{"compound": "ferroelectric LiNbO3", "system": "Li-site Mg", "method": "HSE06", "remark": "this method missed its lab check on levels", "300 K emission peak width (FWHM) for capture of a VBM hole by the 0 charge state [eV]": 0.56}
{"compound": "diamond cubic Si", "space_group": "Fd-3m", "system": "Li on a lattice site", "method": "DD-RSH-CAM", "300 K emission peak width (FWHM) for capture of a VBM hole by the -1 charge state [eV]": 0.22}
{"compound": "monoclinic ScAl7N8", "space_group": "Cm", "system": "N-site C, an ordered alloy, on the 4b site with 3 Al + 1 Sc neighbours at a mean 1.91 Å", "method": "DD-RSH-CAM", "remark": "this method missed its lab check on levels", "300 K emission peak width (FWHM) for capture of a VBM hole by the -1 charge state [eV]": 0.60}
{"compound": "h-BN", "system": "Na interstitial defect", "method": "DD-RSH-CAM", "remark": "a lower state may be missing; this method missed its lab check on levels", "300 K emission peak width (FWHM) for capture of a VBM hole by the 0 charge state [eV]": 0.74}
{"compound": "cubic C", "space_group": "Fd-3m", "system": "Li on a lattice site", "method": "DD-RSH-CAM", "full width at half maximum of the emission band at 300 K for electron capture at charge 0 [eV]": 0.35}
{"compound": "normal spinel MgAl2O4", "system": "O-site N", "method": "HSE06", "remark": "not checked against measurements", "full width at half maximum of the emission band at 300 K for electron capture at charge 0 [eV]": 0.86}
{"compound": "B-Nb2O5", "system": "Nb-site In", "method": "HSE06", "full width at half maximum of the emission band at 300 K for electron capture at charge -1 [eV]": 0.80}
{"compound": "cubic Y2O3", "space_group": "Ia-3", "system": "Cl on O's site", "method": "HSE06", "remark": "a lower state may be missing; this method missed its lab check on levels", "300 K emission peak width (FWHM) for capture of a VBM hole by the 0 charge state [eV]": 0.67}